Calculated properties

Within r2SCAN+rVV10, KCmSiS4 (space group P21) is found to have a conduction-band density-of-states effective mass of 11 m_e, a 300 K effective density of conduction-band states NC of 9.1e+20 cm⁻³, a separation between the lowest conduction band and the next one of the same spin of 0.01 eV, a hole mass of 1.8 m_e, a hole density-of-states effective mass of 3.6 m_e and a Nv at 300 K of 1.7e+20 cm⁻³.
Within r2SCAN+rVV10, La2MgZnTe5 (space group Cmc21) is found to have a conduction-band density-of-states effective mass of 1.6 m_e, a 300 K effective density of conduction-band states NC of 5.1e+19 cm⁻³, an energy offset of the second conduction band from the first of 0.00 eV, a hole mass of 0.72 m_e, a hole density-of-states effective mass of 0.80 m_e and a Nv at 300 K of 1.8e+19 cm⁻³.
Within DFT (r2SCAN), CaSn2S3 (space group P-3m1) is found to have a conduction-band density-of-states effective mass of 0.27 m_e, a 300 K effective density of conduction-band states NC of 3.6e+18 cm⁻³, an energy offset of the second conduction band from the first of 1.11 eV, a hole mass of 0.24 m_e, a hole density-of-states effective mass of 0.22 m_e and a Nv at 300 K of 2.6e+18 cm⁻³.
Hf2ON2 (space group P1) was studied in DFT (r2SCAN), where its conduction-band density-of-states effective mass equals 0.68 m_e, its 300 K effective density of conduction-band states NC equals 1.4e+19 cm⁻³, its energy offset of the second conduction band from the first equals 0.63 eV, its hole mass equals 2.1 m_e, its hole density-of-states effective mass equals 3.0 m_e and its Nv at 300 K equals 1.3e+20 cm⁻³.
Within r2SCAN+rVV10, Tl4TiSe4 (space group P21/c) is found to have a conduction-band density-of-states effective mass of 8.1 m_e, a 300 K effective density of conduction-band states NC of 5.8e+20 cm⁻³, an energy offset of the second conduction band from the first of 0.00 eV, a hole mass of 3.3 m_e, a hole density-of-states effective mass of 5.6 m_e and a Nv at 300 K of 3.3e+20 cm⁻³.
Within DFT (r2SCAN), Ti2FePtSb2 (space group I-42d) is found to have a conduction-band density-of-states effective mass of 1.4 m_e, a 300 K effective density of conduction-band states NC of 4.2e+19 cm⁻³, an energy offset of the second conduction band from the first of 0.00 eV, a hole mass of 1.8 m_e, a hole density-of-states effective mass of 4.6 m_e and a Nv at 300 K of 2.5e+20 cm⁻³.
Within DFT (r2SCAN), SrAgF5 (space group C2/c) is found to have a conduction-band density-of-states effective mass of 6.6 m_e, a 300 K effective density of conduction-band states NC of 4.3e+20 cm⁻³, a separation between the lowest conduction band and the next one of the same spin of 0.00 eV, a hole mass of 1.9 m_e, a hole density-of-states effective mass of 5.0 m_e and a Nv at 300 K of 2.8e+20 cm⁻³.
ZrI2Cl (space group Amm2) was studied in r2SCAN+rVV10, where its conduction-band density-of-states effective mass equals 2.7 m_e, its 300 K effective density of conduction-band states NC equals 1.1e+20 cm⁻³, its energy offset of the second conduction band from the first equals 0.21 eV, its hole mass equals 0.32 m_e, its hole density-of-states effective mass equals 2.3 m_e and its Nv at 300 K equals 8.8e+19 cm⁻³.